α-quartz-type BAsO₄ by DFT-r2SCAN -> density 4.00 g/cc, E_hull (compound itself excluded from the hull) 30 meV per atom, cohesive energy (E_coh) 5.20 eV per atom [expt.: density 4.004 g/cm³ (high-pressure trigonal, quartz type, calculated from X-ray cell)]
Cs2 O1 [I4₁/amd, tetragonal] by DFT-PBEsol -> net spin moment 0.0 μB/atom
Sn1 Ti2 Zr1 [P4₂/mmc, tetragonal] by DFT-r2SCAN -> shear modulus μ 51 GPa, Young's modulus E 131 GPa
Cs2P3 [R-3c] by PBE0 -> electronic band gap at the PBE0 level 2.32 eV